crystal, symmetry, case, functional, electron affinity χ [eV]
Ag2ZnSiSe4, I-4, "(100) surface, 12.0 Å film", optB88-vdW, 4.64
trigonal Al3 As1 P2(11-20) surface, "P3m1, trigonal", 7.9 Å thin film, PBE, 4.30